{"formula": "ZrPdSn", "sg": "Pnma", "xc": "HSE12s", "calculated bandgap [eV]": 0.0}
{"formula": "GeN3Br", "sg": "P21/m", "xc": "DSH", "calculated bandgap [eV]": 4.3}
{"formula": "Mg4RhPd2Au", "sg": "R-3m", "case": "(11-20)-oriented surface, slab thickness = 6.7 Å", "xc": "PBEsol", "calculated bandgap [eV]": 0.0}
{"formula": "Mn2Ga2Si", "case": "(0001)-oriented film, thickness t ≈ 10 Å (ordered-cell indices), Pb substitution at the outermost Ga sites", "xc": "r2SCAN", "calculated bandgap [eV]": 0.0}
{"formula": "Sc2CuSe", "sg": "Cmcm", "case": "(110)-oriented surface, slab thickness = 10.8 Å", "xc": "HSE06", "calculated bandgap [eV]": 0.0}
{"formula": "Zn6S5Te", "sg": "C2", "xc": "HISS", "calculated bandgap [eV]": 3.2}
{"formula": "L12 Pt3In", "case": "(111)-oriented surface, slab thickness = 4.6 Å", "xc": "PBEsol", "calculated bandgap [eV]": 0.0, "experimental value": "bulk Pt3In (Cu3Au type, Pm-3m): band gap 0 eV (a metal, no gap)"}
{"formula": "In4AlAs3Sb2", "sg": "Cm", "case": "(010) surface, 4.4 Å film", "xc": "HSE06", "calculated bandgap [eV]": 2.0}
{"formula": "MoReS3Se", "sg": "P2/m", "case": "nanosheet, 2 layers thick", "xc": "r2SCAN", "calculated bandgap [eV]": 0.0}
{"formula": "Au3Ag2", "sg": "P4/m", "case": "(110)-oriented surface, slab thickness = 18.0 Å", "xc": "HSE06", "calculated bandgap [eV]": 0.0}
{"formula": "Sn2SeSO10", "sg": "C2", "xc": "r2SCAN0", "calculated bandgap [eV]": 5.3}
{"formula": "MnAlSi", "sg": "P4/nmm", "xc": "HSE06", "calculated bandgap [eV]": 0.0}
{"formula": "Zr8C2SO", "sg": "C2/m", "xc": "r2SCAN", "calculated bandgap [eV]": 0.0}
{"formula": "ZrTiSi4", "sg": "Pmma", "case": "(100)-oriented surface, slab thickness = 3.6 Å", "xc": "PBEsol", "calculated bandgap [eV]": 0.0}
{"formula": "YSc2Ag3S6", "sg": "P31m", "xc": "HSE06", "calculated bandgap [eV]": 2.8}
{"formula": "RhCo2", "sg": "P4/nmm", "case": "(100)-oriented surface, slab thickness = 3.9 Å", "xc": "HSE06", "calculated bandgap [eV]": 0.0}